DFT results

With r²SCAN, we obtain for Zr2Ni in I4/mcm an electronic density of states near the Fermi level (within about 0.2 eV) of 0.938 states/eV per atom.
Calculations on NiAs-type ScTe (uniaxially strained by +2.4% along [0001], zero transverse strain) with GGA-PBEsol yield an electronic density of states near the Fermi level (within about 0.2 eV) of 0.835 states/eV per atom, a mean Fermi velocity ⟨v_F⟩ of 3.281 10⁵ m/s, an isotropically averaged Drude plasma energy of 3.211 eV, an in-plane Drude plasma frequency of 2.971 eV, a ħω_p,c of 3.644 eV and an orientationally averaged ρλ figure of merit of 16.90 10⁻¹⁶ Ω m².
Calculations on tetragonal YRu2Si2 in #139 (with the lattice vectors of LaRu2Si2) with optB88-vdW yield an electronic density of states near the Fermi level (within about 0.2 eV) of 0.510 states/eV per atom.
With LDA, we obtain for trigonal TaNb2C3 in #164 an electronic density of states near the Fermi level (within about 0.2 eV) of 0.335 states/eV per atom.